DFT-r2SCAN predicts that K7WMo7O24 in R3m has a polarization contrast in reflectance at 633 nm of 0 points, a ⟨ε_2^inter⟩ (λ = 800–2500 nm) of 1.4, a mean absorption cross section per unit volume of a small sphere in water at wavelengths from 700 to 1350 nm of 43.2 μm² per μm³ and a mean absorption cross section per unit volume of a small sphere in water at wavelengths from 400 to 700 nm of 8.4 μm² per μm³.

DFT-PBEsol predicts that Be12SiB6 in Pmm2 (wavelength: 633, thickness: 10) has a polarization contrast in reflectance at 633 nm of 22 points and a CIELAB a* − b* of 47.

r2SCAN+rVV10 gives Na3Sc3Zr2O6N2 in R-3m a polarization contrast in reflectance at 633 nm of 21 points.

r2SCAN+rVV10 gives PbY2Mn3Te14 in P4mm (wavelength: 633, thickness: 10) a polarization contrast in reflectance at 633 nm of 44 points and a CIELAB a* − b* of 26.

r2SCAN+rVV10 predicts that Ba2BiF2 in I4/mmm has a polarization contrast in reflectance at 633 nm of 57 points, a ⟨ε_2^inter⟩ (λ = 800–2500 nm) of 0.0, a mean absorption cross section per unit volume of a small sphere in water at wavelengths from 700 to 1350 nm of 36.7 μm² per μm³ and a mean absorption cross section per unit volume of a small sphere in water at wavelengths from 400 to 700 nm of 4.3 μm² per μm³.

DFT-r2SCAN predicts that Sr3LaFe2Mo2O12 in P-4 (wavelength: 633, thickness: 10) has a polarization contrast in reflectance at 633 nm of 2 points, a mean absorption cross section per unit volume of a small sphere in water at wavelengths from 400 to 700 nm of 2.5 μm² per μm³, a mean absorption cross section per unit volume of a small sphere in water at wavelengths from 700 to 1350 nm of 20.3 μm² per μm³ and a ⟨ε_2^inter⟩ (λ = 800–2500 nm) of 5.9.

r2SCAN+rVV10 predicts that Sr2LaO3 in Immm has a polarization contrast in reflectance at 633 nm of 17 points, a ⟨ε_2^inter⟩ (λ = 800–2500 nm) of 0.3, a mean absorption cross section per unit volume of a small sphere in water at wavelengths from 700 to 1350 nm of 52.7 μm² per μm³ and a mean absorption cross section per unit volume of a small sphere in water at wavelengths from 400 to 700 nm of 10.9 μm² per μm³.

DFT-r2SCAN gives Nd14Cu2P6S7 in P6_3/mmc a polarization contrast in reflectance at 633 nm of 1 points, a ⟨ε_2^inter⟩ (λ = 800–2500 nm) of 10.3, a mean absorption cross section per unit volume of a small sphere in water at wavelengths from 700 to 1350 nm of 26.3 μm² per μm³ and a mean absorption cross section per unit volume of a small sphere in water at wavelengths from 400 to 700 nm of 12.6 μm² per μm³.

DFT-r2SCAN predicts that KTe2 in Imm2 has a polarization contrast in reflectance at 633 nm of 71 points.

DFT-r2SCAN predicts that HfNb12O29 in I-4m2 (wavelength: 633, thickness: 10) has a polarization contrast in reflectance at 633 nm of 15 points, a mean absorption cross section per unit volume of a small sphere in water at wavelengths from 400 to 700 nm of 4.3 μm² per μm³, a mean absorption cross section per unit volume of a small sphere in water at wavelengths from 700 to 1350 nm of 25.2 μm² per μm³ and a ⟨ε_2^inter⟩ (λ = 800–2500 nm) of 3.8.

DFT-r2SCAN predicts that La4Ti2W7O27 in P321 (wavelength: 633, thickness: 10) has a polarization contrast in reflectance at 633 nm of 4 points, a mean absorption cross section per unit volume of a small sphere in water at wavelengths from 400 to 700 nm of 21.0 μm² per μm³, a mean absorption cross section per unit volume of a small sphere in water at wavelengths from 700 to 1350 nm of 37.0 μm² per μm³ and a ⟨ε_2^inter⟩ (λ = 800–2500 nm) of 5.9.

DFT-r2SCAN predicts that LaHfN2 in R-3m has a polarization contrast in reflectance at 633 nm of 14 points, a ⟨ε_2^inter⟩ (λ = 800–2500 nm) of 10.7, a mean absorption cross section per unit volume of a small sphere in water at wavelengths from 700 to 1350 nm of 15.1 μm² per μm³ and a mean absorption cross section per unit volume of a small sphere in water at wavelengths from 400 to 700 nm of 24.7 μm² per μm³.